Simulation summary

1. Y3PSb2 [I4/mmm], (110) surface, 11.9 Å film: MS-B86bl E_vac − E_F 3.9 eV
2. orthorhombic V5Au(100) surface [Cmmm, No. 65], 6.5 Å thick: WC E_vac − E_F 4.5 eV
3. RhSn2 [I4/mcm], (101) surface, 8.5 Å film: PBEsol E_vac − E_F 4.5 eV
4. CoTe [P4/nmm], sheet, 1 layer: LDA E_vac − E_F 4.3 eV
5. orthorhombic CaPtAl4(110) surface [Cmcm, No. 63], 12.1 Å thick: MS0 (remark: doubtful: the cells may differ in a second way, such as a distortion that only some of them made, so their differences needn't come from the stated change) E_vac − E_F 3.6 eV
6. tetragonal Zr3Co2Cu(110) surface [P4/mmm, No. 123], 4.5 Å thick: r²SCAN E_vac − E_F 3.7 eV
7. VAu3 [P4/nmm], (100) surface, 9.3 Å film: BEEF-vdW E_vac − E_F 4.9 eV
8. orthorhombic CaAuZn3(110) surface [Cmcm, No. 63], 5.1 Å thick: LDA E_vac − E_F 3.5 eV
9. Rh2CoAl, (11-20) film, ca. 8 Å thick: r²SCAN (remark: doubtful) E_vac − E_F 4.4 eV
10. Ta10Nb, (001) film, film thickness ~7 Å, {510}-oriented with respect to the parent cubic axes, Ti in place of the outermost Ta: vdW-DF3-opt1 E_vac − E_F 3.7 eV
11. rhombohedral MgYPt4Al2(11-20) surface [R-3m, No. 166], 8.6 Å thick: r2SCAN+D3(BJ)-ATM E_vac − E_F 4.4 eV
12. SrLa2, (110) film, about 8 Å thick, with Ba for the outermost Sr: PBEsol E_vac − E_F 2.6 eV
13. monoclinic Sr2In3Bi2(100) surface [C2/m, No. 12], 11.2 Å thick: HSE06 E_vac − E_F 3.6 eV
14. hexagonal Y3RuAl3Sn2(10-10) surface [P-62m, No. 189], 6.2 Å thick: HSE03 E_vac − E_F 3.7 eV
15. monoclinic Hf5Zr2N2(010) surface [C2/m, No. 12], 6.6 Å thick: r2SCAN+SOC E_vac − E_F 3.5 eV
16. rhombohedral RbIrTe2(11-20) surface [R-3m, No. 166], 4.1 Å thick: PBEsol E_vac − E_F 3.4 eV